PBE gives orthorhombic NaAg3O2 [Ibam] a net moment of 0.00 μB per atom. r²SCAN predicts that tetragonal Cu3MnFeS4 [I-42m] has a net moment of 0.47 μB per atom. r²SCAN+U predicts that monoclinic Y2VO5 [C2/c] (remark: the magnetic order is undecided) has a net moment of 0.00 μB per atom. PBE gives tetragonal Gd2CO [I41/amd] a net moment of 3.50 μB per atom.